DFT results

Crystal  System  Method  Remark  Log10 of the equilibrium fractional coverage by the intact molecule, ignoring reactions (250 °C)
a-SiO2 in the dried state (surface concentration of free OH: 1.4/nm²) with Si sites that are strained and exposed  HfCl4 adsorbed on a full inhibitor layer of butanethiol (bound by BuSH → C4H9S* + H*; 0.7 per nm²), 1.45 nm² supercell, gas pressure 10 Pa  transition-state theory on r²SCAN+rVV10  not checked against measurements; one patch of a glass that a learned potential made; the slab has a lower form; with estimated vibrations  -3.4